First-principles data

Formula  Space group  System  Method  Remark  Result
MgZn2O3  P3m1  substitutional Fe impurity at the Zn site (Fe_Zn) (site 4 of 4), dopant: Fe, 25%  DFT (PBEsol)  doubtful: the moment doesn't fit the electron count, so bands are partly filled on this k-mesh  net spin magnetization integrated over the cell 4.111 μ_B; largest on-site spin moment 3.594 μ_B
manganese(II) selenide  R-3m  neutral Mn vacancy (V_Mn), calculated in a cell of 28 atoms  TPSS  doubtful: the moment doesn't fit the electron count, so bands are partly filled on this k-mesh  net spin magnetization integrated over the cell 3.634 μ_B; largest on-site spin moment 4.221 μ_B
K3Ca2SbO6  Fddd  neutral Ca vacancy (V_Ca), calculated in a cell of 24 atoms  DFT (PBEsol)  -  net spin magnetization integrated over the cell 2 μ_B; largest on-site spin moment 0.252 μ_B
InGa2Al3N6  Cm  neutral Ga vacancy (V_Ga) (site 1 of 2), calculated in a cell of 36 atoms  mBJ  -  net spin magnetization integrated over the cell 3 μ_B; largest on-site spin moment 0.530 μ_B
Ba3SnS5  I4/mcm  neutral Ba vacancy (V_Ba) (8-fold site), calculated in a cell of 36 atoms  DFT-LDA  doubtful: the moment doesn't fit the electron count, so bands are partly filled on this k-mesh  net spin magnetization integrated over the cell 1.75 μ_B; largest on-site spin moment 0.383 μ_B
zinc metasilicate  Imm2  neutral Zn on the Si site (Zn_Si) (site 2 of 2), calculated in a cell of 30 atoms  DFT (PBEsol)  doubtful: the moment doesn't fit the electron count, so bands are partly filled on this k-mesh  net spin magnetization integrated over the cell 1.55 μ_B; largest on-site spin moment 0.102 μ_B
ordered Mg0.25Hg0.25Zn0.5S  P3m1  substitutional Sb impurity at the S site (Sb_S) (next to 3 Hg and 1 Zn), 1 out of 16  DFT (PBEsol)  doubtful: the moment doesn't fit the electron count, so bands are partly filled on this k-mesh  net spin magnetization integrated over the cell 0.555 μ_B; largest on-site spin moment 0.103 μ_B
tetragonal zirconium dioxide  -  substitutional Nb impurity at the Zr site (Nb_Zr), doped with 12.5% niobium and biaxially strained by -0.5% in the (001) plane  DFT (PBEsol)  -  net spin magnetization integrated over the cell 1 μ_B